Simulation summary

| formula | symmetry | case | method | remark | result |
|---|---|---|---|---|---|
| Hf1 Mo3 N6 Nb2 | P3m1, trigonal | ε_[1-100] = +1.5%, uniaxial | GGA-PBEsol | - | density of electronic states g(E) within roughly 0.4 eV on either side of the Fermi level 0.382 states/eV per atom; ΔE vs. the undeformed cell 2.835 meV/atom; uniaxial stress σ (positive in tension) 6.077 GPa |
| S3 Se1 Ti1 W1 | Cm, monoclinic | - | LDA | - | density of electronic states g(E) within roughly 0.4 eV on either side of the Fermi level 0.546 states/eV per atom |
| Zr2TiMoS8 | P2/m | - | rev-vdW-DF2 | - | density of electronic states g(E) within roughly 0.4 eV on either side of the Fermi level 0.402 states/eV per atom |
| Mn3 Na2 O8 V1 | R-3m, rhombohedral | - | WC | - | density of electronic states g(E) within roughly 0.4 eV on either side of the Fermi level 0.467 states/eV per atom; degree of spin polarisation around EF 14.00 %; maximum atom-resolved spin moment 2.490 μB |
| CoCrO4 | Cmcm | +1.6% biaxial strain in the (010) plane | GGA-PBE | doubtful | density of electronic states g(E) within roughly 0.4 eV on either side of the Fermi level 0.551 states/eV per atom; degree of spin polarisation around EF -86.91 % |
| Al2 Br9 Ga1 | P-3m1, trigonal | - | revPBE+D3(BJ) | doubtful | density of electronic states g(E) within roughly 0.4 eV on either side of the Fermi level 0.354 states/eV per atom |
| Se8 Sn3 Ti1 | P2/m, monoclinic | +2.25% equibiaxial strain in (100) | GGA-PBE | - | density of electronic states g(E) within roughly 0.4 eV on either side of the Fermi level 0.364 states/eV per atom |
| cementite-type triiron boride | - | - | GGA-PBEsol | - | density of electronic states g(E) within roughly 0.4 eV on either side of the Fermi level 1.017 states/eV per atom; degree of spin polarisation around EF 7.13 %; maximum atom-resolved spin moment 2.073 μB |
| ordered W0.5Mo0.5Si2 | Cmme, orthorhombic | +2% equibiaxial strain in (010) | optB88-vdW | - | density of electronic states g(E) within roughly 0.4 eV on either side of the Fermi level 0.131 states/eV per atom; ΔE vs. the undeformed cell 15.12 meV/atom; average of the two in-plane principal stresses (tension taken as positive) 8.492 GPa |
| ordered W0.75Mo0.25Ge0.75Si1.25 | Cm, monoclinic | under uniaxial strain of +1.6% in the [001] direction, other dimensions fixed | GGA-PBE | - | density of electronic states g(E) within roughly 0.4 eV on either side of the Fermi level 0.185 states/eV per atom; ΔE vs. the undeformed cell 4.526 meV/atom; uniaxial stress σ (positive in tension) 6.307 GPa |
| Cl6 Cu1 K3 Na1 | R-3m, rhombohedral | - | LDA | - | density of electronic states g(E) within roughly 0.4 eV on either side of the Fermi level 0.353 states/eV per atom; maximum atom-resolved spin moment 0.399 μB |
| Au2 S4 W1 | Ima2, orthorhombic | - | rev-vdW-DF2 | - | density of electronic states g(E) within roughly 0.4 eV on either side of the Fermi level 0.469 states/eV per atom; E − E(P-42m ordering) 202.1 meV/atom |
| Au2 S6 Te1 V3 | P-62m, hexagonal | - | r²SCAN | doubtful: the average over energy may be far from the value at the Fermi level itself, and can even change the other way | density of electronic states g(E) within roughly 0.4 eV on either side of the Fermi level 0.417 states/eV per atom |
| N3 Nb2 Ta1 | C2/m, monoclinic | P = 10 GPa | GGA-PBEsol | - | density of electronic states g(E) within roughly 0.4 eV on either side of the Fermi level 0.401 states/eV per atom |
| Cr1 O4 W1 | Cmmm, orthorhombic | ε_[001] = +0.5%, uniaxial | GGA-PBE | doubtful | density of electronic states g(E) within roughly 0.4 eV on either side of the Fermi level 0.197 states/eV per atom |
| Cd2 O3 Zn1 | P-6m2, hexagonal | - | SCAN | - | density of electronic states g(E) within roughly 0.4 eV on either side of the Fermi level 0.135 states/eV per atom |